Simulation summary

TaB2(0001)/Cr3C(010) interface | r2SCAN+rVV10 | work of interfacial separation: 6.53 J m⁻² | shortest interatomic distance across the interface: 2.52 Å | contact potential: 0.219 eV
IrGe(011)/HfSe3(001) interface | r2SCAN+rVV10 with HSE06 band edges (remark: this method failed a lab check: a barrier's change between two metals on one substrate) | n-type Schottky barrier height: 0.188 eV | p-type Schottky barrier height: 0.639 eV
Cmcm TiSi2(010) on Pmmn CrSBr(001) | r2SCAN+rVV10 with HSE06 band edges (remark: this method failed a lab check: a barrier's change between two metals on one substrate) | n-type Schottky barrier height: 0.271 eV | p-type Schottky barrier height: 1.46 eV
HfO2/Mn3Sr interface | r2SCAN (remark: a learned potential made the glass; this method failed a lab check: effective work function on HfO₂) | Φm,eff: 3.24 eV
MgTaN2 in P63/mmc, #194 | r2SCAN | compression modulus: 241 GPa
ZrSi2(010)/CaNb2O6(010) interface | r2SCAN+rVV10 (remark: this method failed a lab check: work of separation) | work of interfacial separation: 2.22 J m⁻²
R-3 NaBiO3(0001) on P-3m1 CaMg2As2(0001) | r2SCAN+rVV10 with HSE06 band edges | valence band offset (NaBiO3 relative to CaMg2As2): -2.77 eV | conduction band offset (NaBiO3 relative to CaMg2As2): -1.98 eV
Si0.7Er0.3O1.59N0.18/GaN interface | r2SCAN with hybrid band edges (remark: a learned potential made the glass; 4f levels left out) | valence band offset (VBO, hole barrier): 1.17 eV
MnIr(101)/MgSe(100) interface | r2SCAN+rVV10 with HSE06 band edges (remark: this method failed a lab check: a barrier's change between two metals on one substrate) | n-type Schottky barrier height: 0.401 eV | p-type Schottky barrier height: 2.14 eV
β-Al1.25Ga0.75O3/β-Al0.75In0.5Ga0.75O3 on β-Al0.5Ga1.5O3(010) | a dielectric-dependent hybrid+SOC | conduction band offset (β-Al0.75In0.5Ga0.75O3 relative to β-Al1.25Ga0.75O3): -1.43 eV | calculated band gap of β-Al1.25Ga0.75O3: 6.53 eV | calculated band gap of β-Al0.75In0.5Ga0.75O3: 4.94 eV
InSe(0001) (P-6m2)/CaAgP(10-10) interface | r2SCAN+rVV10 with HSE06 band edges | valence band offset (InSe relative to CaAgP): -1.59 eV | conduction band offset (InSe relative to CaAgP): -0.630 eV
ZnSiAs2(110)/Si(110) interface | r2SCAN+rVV10 | work of interfacial separation: 2.57 J m⁻² | shortest interatomic distance across the interface: 2.33 Å | interface dipole: -0.302 eV